PET-MAD, in a cluster expansion on structures that the potential relaxed and DFT didn't run on Y3ScO6 (R-3, No. 148), pair: Sc Y finished: disordering temperature from a cluster expansion fitted to a machine-learning potential = 2750 K, antisite concentration at 1000 K from a cluster expansion fitted to a machine-learned potential = 6.0 %, cluster-expansion ordering energy based on a machine-learned interatomic potential = 58 meV/atom